Calculated properties

Calculations on PbGe2Si5 (space group Pmm2, orthorhombic) (+2.4% strain along the [001] axis, no transverse cell relaxation) with r²SCAN (remark: doubtful: the k-mesh, or the interpolation on it, may be too coarse) yield a shortest Pb–neighbor distance in the first coordination shell of 2.629 Å.